transition-state theory on rev-vdW-DF2//r2SCAN+rVV10 run on clean Ru(0001), reaction Ru(EtCp)2 → C14H17Ru* + H* (by C-H scission; Ru(EtCp)2 = bis(ethylcyclopentadienyl)ruthenium) at a full inhibitor layer of pentanenitrile (bound by BuCN → C5H8N* + ½ H2; 2.5 per nm²), less one molecule per cell,, 1.57 nm² cell, gas at 10 Pa (remark: not checked against measurements; assumes that the H is carried off; with estimated vibrations) finished: common logarithm of the net per-site reaction rate in s⁻¹ at 150 °C, competition from other reactions ignored = 0.0, common logarithm of the net per-site reaction rate in s⁻¹ at 250 °C, competition from other reactions ignored = -0.3, common logarithm of the net per-site reaction rate in s⁻¹ at 350 °C, competition from other reactions ignored = -0.5
transition-state theory on r2SCAN+rVV10 run on CaMgSi₂O₆ in the amorphous state, reaction Si-O + H2O → Si-OH + H-O of one molecule with one Si-O bond, at one 1.59 Å bond picked as typical, with the attacked Si bonded to 4 O, and the leaving O to 1 Si and 2 Ca at angles of 129° and 130° to the bond (remark: not checked against measurements; a learned potential made the glass; other bonds change too; may be several orders of magnitude too high; the search is unsure in glasses with a metal; the highest of 2 saddles; includes the molecule's move from another atom, where it may react more easily; the attacked bond doesn't fully break; a higher saddle may lie on the way; no tunnelling or back reaction) finished: base-10 logarithm of the unimolecular rate constant in s⁻¹ for reaction of the pre-reactive complex at 25 °C = -15.6
transition-state theory on rev-vdW-DF2//r2SCAN+rVV10 run on amorphous Al₂O₃ with 7.2×10¹⁴ OH/cm², reaction O-H* + MoCl5 → O-MoCl4* + HCl at a full inhibitor layer of trichloro(propyl)silane (bound by Si(nPr)Cl3 + H* → SiC3H7Cl2* + HCl; 2.7 per nm²), less one molecule per cell,, 1.11 nm² cell, gas at 10 Pa (remark: not checked against measurements; one patch of a glass that a learned potential made; the slab has a lower form; with estimated vibrations) finished: activation energy for reaction out of the adsorbed state from the Arrhenius equation at 400 °C = 1.06 eV, log10 of the first-order rate constant for reaction of the adsorbed species, in s⁻¹, at 400 °C = 5.3, log10 of the rate constant of the reverse reaction in s⁻¹ at 400 °C = 9.7, log10 of the reaction probability at 400 °C = -4.5
transition-state theory on r2SCAN+rVV10 run on clean C54-TiSi₂(001) surface, MoO2Cl2 adsorbed on a full inhibitor layer of acetylacetone (enol) (bound by Hacac → C5H7O2* + H*; 2.6 per nm²), less one molecule per cell,, 1.57 nm² cell (remark: not checked against measurements; the slab has a lower form; with estimated vibrations) finished: Arrhenius E_des for intact molecular desorption at 400 °C = 4.16 eV, lg(A/s⁻¹) for desorption of the undissociated molecule, T = 400 °C = 19.2, 250 °C rate constant for desorption as the intact molecule, as log10(k/s⁻¹) = -20.8, 400 °C rate constant for desorption as the intact molecule, as log10(k/s⁻¹) = -11.9, 550 °C rate constant for desorption as the intact molecule, as log10(k/s⁻¹) = -6.2
r2SCAN+rVV10 run on hydrogenated amorphous SiCN with 39 atomic percent hydrogen (simulated as Si₃₆N₂₂C₂₈H₅₄), one Cl2 molecule, at one cell's lowest site, centred 1.72 Å from the nearest atom of the undisturbed glass, closest contact Cl to N 2.32 Å, at rest (remark: the glass is a bond-switching model; for the intact gas, which may also react with the glass) finished: maximum guest harmonic frequency in the frozen-host approximation = 320 cm⁻¹, 2nd highest harmonic vibrational wavenumber of the guest in the rigid glass = 200 cm⁻¹, 3rd highest harmonic normal-mode frequency of the gas species with the glass network fixed = 170 cm⁻¹, 4th highest harmonic frequency from the guest-only partial Hessian = 130 cm⁻¹, 5th highest harmonic frequency from the guest-only partial Hessian = 110 cm⁻¹, 6th highest harmonic frequency from the guest-only partial Hessian = 60 cm⁻¹
rev-vdW-DF2 run on an adlayer of SiH on Ir(211), 1.09 nm² cell (remark: at best metastable in rev-vdW-DF2; a forced packing, past saturation) finished: average formation energy per adsorbate at a coverage of 16.4 nm⁻², relative to gas-phase SiH₄ and H₂ = -1.10 eV
DFT (r2SCAN) run on amorphous In-Ga oxide (In:Ga = 1:2), O atom (bonded to 3 Ga at 1.88 to 1.89 Å), defect-free, quenched sample 1 (remark: such values missed their lab check; a learned potential made the glass) finished: ¹⁷O quadrupole coupling constant (C_Q) = 6.38 MHz, quadrupolar asymmetry parameter η_Q = 0.27
RPBE on rescaled r2SCAN geometries run on Au (Fm-3m), free-standing 1.75 nm thick (110) film, 12 atomic layers (remark: this method missed its lab check on elements' work functions) finished: WF = 4.82 eV
r2SCAN-D4//ωB97X-D3(BJ) run on gaseous Cu(acac)(OH2), name: (acetylacetonato)(aqua)copper (remark: not checked against measurements; the double hybrid and the other functionals disagree) finished: ionisation energy (vertical) = 6.93 eV
TASK on r2SCAN geometries run on bulk ZnO (P63mc) in which gallium occupies 2.78% of the zinc positions (impurity density 1.2×10²¹ cm⁻³), periodic array of neutral dopants, at the undoped r2SCAN lattice, no spin-orbit coupling (remark: not checked against measurements) finished: number of free electrons per dopant atom = 1
r2SCAN-D4//ωB97X-D3(BJ) run on electron-impact ion-pair formation from gas-phase SnF₃ giving SnF₂⁺ and F⁻ (remark: not checked against measurements) finished: thermochemical onset at 0 K = 10.39 eV
scalar-relativistic r2SCAN run on N–Re pair (neutral atoms, isolated), lowest electronic state found, relative to the separate atoms (remark: not checked against measurements) finished: pair interaction energy at an interatomic distance of 0.2 Å = 8255.1 eV, pair interaction energy at an interatomic distance of 0.25 Å = 5050.0 eV, pair interaction energy at an interatomic distance of 0.3 Å = 3287.2 eV, pair interaction energy at an interatomic distance of 0.35 Å = 2203.5 eV, pair interaction energy at an interatomic distance of 0.4 Å = 1517.5 eV, pair interaction energy at an interatomic distance of 0.45 Å = 1075.9 eV